Calculated properties

Calculations on Hf on Al's site in wurtzite AlN (P63mc) (charge 0, spin 1/2, about Cs symmetry, nucleus: N with 4 Al at 1.87 to 1.90 Å, 3.55 Å from the atom with the most spin) with r²SCAN on HSE06 geometries (remark: in a test radical the isotropic part was over 25% off the all-electron value) yield an isotropic ¹⁴N hyperfine coupling a of 27.6 MHz and an axial ¹⁴N hyperfine coupling b (A∥ = a + 2b) of 1.81 MHz.
With PBEsol on HSE06 geometries, we obtain for a C-for-B substitution paired with a C-for-B substitution (CB–CB) in hexagonal BN (at the measured lattice, charge +1, spin 1/2, about C2v symmetry, nucleus: N with 2 C at 1.39 Å and 1 B at 1.52 Å, 1.39 Å from the atom with the most spin) an isotropic ¹⁴N hyperfine coupling a of -8.03 MHz, an axial ¹⁴N hyperfine coupling b (A∥ = a + 2b) of -1.28 MHz, a quadrupole coupling eQVzz/h of ¹⁴N of 2.31 MHz and a net spin on the atom (in its Voronoi cell) of -0.007 electrons.
Calculations on a N-for-As substitution paired with a H interstitial defect (N<sub>As</sub>–H<sub>i</sub>) in GaAs (charge 0, spin 1/2, about C3v symmetry, nucleus: N with 1 H at 1.04 Å and 3 Ga at 2.05 Å, part of the defect, 3.23 Å from the atom with the most spin) with DD-PBE0 on HSE06 geometries yield an isotropic ¹⁴N hyperfine coupling a of 49.9 MHz, an axial ¹⁴N hyperfine coupling b (A∥ = a + 2b) of 3.27 MHz, a quadrupole coupling eQVzz/h of ¹⁴N of -0.05 MHz and a net spin on the atom (in its Voronoi cell) of 0.064 electrons.
With PBEsol on HSE06 geometries, we obtain for an Au interstitial defect (Au<sub>i</sub>) in GaN (charge 0, spin 1/2, about C1 symmetry, nucleus: N with 4 Ga at 1.90 to 1.96 Å, 1.9 Å from the atom with the most spin) an isotropic ¹⁴N hyperfine coupling a of 27.5 MHz, an axial ¹⁴N hyperfine coupling b (A∥ = a + 2b) of 3.26 MHz, a quadrupole coupling eQVzz/h of ¹⁴N of -1.15 MHz and a net spin on the atom (in its Voronoi cell) of 0.071 electrons.
With DD-PBE0 on HSE06 geometries, we obtain for a Bi-for-Si substitution (BiSi) in beta-Si<sub>3</sub>N<sub>4</sub> (charge 0, spin 1/2, about Cs symmetry, nucleus: N with 2 Si at 1.68 to 1.69 Å and 1 Bi at 2.09 Å, 3.48 Å from the atom with the most spin) (remark: this charge is never the stable one) an isotropic ¹⁴N hyperfine coupling a of 38.5 MHz, an axial ¹⁴N hyperfine coupling b (A∥ = a + 2b) of 8.19 MHz, a quadrupole coupling eQVzz/h of ¹⁴N of -2.64 MHz and a net spin on the atom (in its Voronoi cell) of 0.145 electrons.
Calculations on N on O's site next to interstitial H in cubic Y2O3 (Ia-3) (charge -1, spin 1/2, about C1 symmetry, nucleus: N with 1 H at 1.03 Å and 4 Y at 2.32 to 2.43 Å, part of the defect, 2.43 Å from the atom with the most spin) with PBEsol on HSE06 geometries (remark: this charge is never the stable one) yield an isotropic ¹⁴N hyperfine coupling a of 3.99 MHz, an axial ¹⁴N hyperfine coupling b (A∥ = a + 2b) of 0.20 MHz, a quadrupole coupling eQVzz/h of ¹⁴N of 2.39 MHz and a net spin on the atom (in its Voronoi cell) of 0.005 electrons.
Calculations on N on the O site paired with N on the O site (NO–NO) in sinoite (Si<sub>2</sub>N<sub>2</sub>O) (charge +1, spin 1/2, about Cs symmetry, nucleus: N with 1 N at 1.37 Å and 2 Si at 1.84 Å, part of the defect and with the most spin) with HSE06 yield an isotropic ¹⁴N hyperfine coupling a of 22.7 MHz, an axial ¹⁴N hyperfine coupling b (A∥ = a + 2b) of 26.8 MHz, a quadrupole coupling eQVzz/h of ¹⁴N of 3.62 MHz, a field-gradient asymmetry η of 0.41, a net spin on the atom (in its Voronoi cell) of 0.500 electrons and a net s spin on the atom (in its PAW sphere) of 0.014 electrons.
With PBEsol on HSE06 geometries, we obtain for a Ba-for-Hf substitution paired with a N-for-O substitution (BaHf–NO) in baddeleyite-type HfO<sub>2</sub> (charge +2, spin 1/2, on the O site with 3 Hf at a mean 2.08 Å, about C1 symmetry, nucleus: N with 2 O at 1.34 to 1.36 Å, 2 Hf at 2.26 to 2.67 Å and 1 Ba at 2.85 Å, part of the defect and with the most spin) an isotropic ¹⁴N hyperfine coupling a of 33.1 MHz, an axial ¹⁴N hyperfine coupling b (A∥ = a + 2b) of 33.5 MHz, a quadrupole coupling eQVzz/h of ¹⁴N of 5.04 MHz and a net spin on the atom (in its Voronoi cell) of 0.549 electrons.
With r²SCAN on HSE06 geometries, we obtain for a N-for-O substitution paired with a S-for-O substitution (NO–SO) in monoclinic Ga<sub>2</sub>O<sub>3</sub> (charge 0, spin 1/2, on the O site with 3 Ga at a mean 1.91 Å and the O site with 3 Ga at a mean 1.87 Å, about C1 symmetry, nucleus: N with 3 Ga at 1.86 to 1.94 Å, part of the defect and with the most spin) (remark: this charge is never the stable one; in a test radical the isotropic part was over 25% off the all-electron value) an isotropic ¹⁴N hyperfine coupling a of 60.5 MHz and an axial ¹⁴N hyperfine coupling b (A∥ = a + 2b) of 40.5 MHz.